Simulation summary

compound	system	method	remark	result
Cu2O(100) surface bearing 5.6 bridging OH groups per nm², representing the native oxide of copper	reaction Ru(EtCp)2 → C14H17Ru* + H* (by C-H scission, and then H2O leaves to the gas; Ru(EtCp)2 = bis(ethylcyclopentadienyl)ruthenium) at a full inhibitor layer of bis(dimethylamino)dimethylsilane (bound by SiMe2(NMe2)2 + H* → SiC4H12N* + C2H7N; 1.4 per nm²), supercell area 1.43 nm², p_gas = 10 Pa	transition-state theory on r2SCAN+rVV10	not checked against measurements; with estimated vibrations	common logarithm of k_des in s⁻¹ for the volatile product at 250 °C 10.5; log10 of the reaction probability at 250 °C -12.2
amorphous SiO2 with 4.1×10¹⁴ OH/cm²	reaction Ru(tmm)(CO)3 → Ru(tmm)(CO)2* + CO (Ru(tmm)(CO)3 = tricarbonyl(trimethylenemethane)ruthenium) at a full inhibitor layer of (dimethylamino)trimethylsilane (bound by SiMe3(NMe2) + H* → SiC3H9* + C2H7N; 2.8 per nm²), less one molecule per cell,, supercell area 1.45 nm², p_gas = 10 Pa	transition-state theory on r2SCAN+rVV10	not checked against measurements; one patch of a glass that a learned potential made; the slab has a lower form; with estimated vibrations	common logarithm of k_des in s⁻¹ for the volatile product at 250 °C 12.9; log10 of the reaction probability at 250 °C -18.5
H-terminated 4H-SiC(0001) (one H per surface Si atom)	reaction Si-H* + BuSH → Si-SBu* + H2 (BuSH = butanethiol), supercell area 0.98 nm², p_gas = 10 Pa	transition-state theory on rev-vdW-DF2//r2SCAN+rVV10	not checked against measurements; on the hexagonally stacked one of this polytype's two terraces	common logarithm of k_des in s⁻¹ for the volatile product at 250 °C 11.8
amorphous HfO2 with 6.7×10¹⁴ OH/cm²	reaction Ru(tmm)(CO)3 → Ru(tmm)(CO)2* + CO (Ru(tmm)(CO)3 = tricarbonyl(trimethylenemethane)ruthenium) at a full inhibitor layer of ethanol (bound by EtOH + OH* → C2H5O* + H2O; 5.9 per nm²), less one molecule per cell,, supercell area 1.19 nm², p_gas = 10 Pa	transition-state theory on r2SCAN+rVV10	not checked against measurements; one patch of a glass that a learned potential made; with estimated vibrations	common logarithm of k_des in s⁻¹ for the volatile product at 250 °C 9.6; log10 of the reaction probability at 250 °C -22.5
clean TiN(100)	reaction C6H6N* + H2O → aniline + OH* at a full inhibitor layer of aniline (bound by aniline → C6H6N* + ½ H2; 4.5 per nm²), supercell area 1.78 nm², p_gas = 10 Pa	transition-state theory on r2SCAN+rVV10	this method missed its lab check on layers' densities and losses	common logarithm of k_des in s⁻¹ for the volatile product at 250 °C 3.0; log10 of the reaction probability at 250 °C -0.8
amorphous InGaZnO4 with 6.9×10¹⁴ OH/cm²	reaction C4H9S* + H* → BuSH at a full inhibitor layer of butanethiol (bound by BuSH + OH* → C4H9S* + H2O; 5.2 per nm²), supercell area of 1.16 nm²	transition-state theory on r2SCAN+rVV10	this method missed its lab check on layers' densities and losses; one patch of a glass that a learned potential made; the slab has a lower form	common logarithm of k_des in s⁻¹ for the volatile product at 250 °C 9.7
a-Si3N4 with an areal density of 4.3 per nm² for NH2 and 4.3 per nm² for NH	reaction [C4H10O3Si]H* + Ru(EtCp)2 → [C4H10O3Si]Ru(EtCp)* + EtCpH (Ru(EtCp)2 = bis(ethylcyclopentadienyl)ruthenium) at a full inhibitor layer of butyltrihydroxysilane (bound by Si(nBu)(OH)3 + NH2* → SiC4H11O3* + NH3; 3.4 per nm²), supercell area 1.16 nm², p_gas = 10 Pa	transition-state theory on r2SCAN+rVV10	not checked against measurements; its edge-sharing tetrahedra may be unusually reactive; one patch of a glass that a learned potential made; the slab has a lower form; with estimated vibrations	common logarithm of k_des in s⁻¹ for the volatile product at 250 °C 7.7; log10 of the reaction probability at 250 °C -25.9
clean Mo(110) surface	reaction C6H6N* + H2O → aniline + OH* at a full inhibitor layer of aniline (bound by aniline → C6H6N* + ½ H2; 2.6 per nm²), supercell area 1.54 nm², p_gas = 10 Pa	transition-state theory on r2SCAN+rVV10	this method missed its lab check on layers' densities and losses	common logarithm of k_des in s⁻¹ for the volatile product at 250 °C 4.8; log10 of the reaction probability at 250 °C -17.7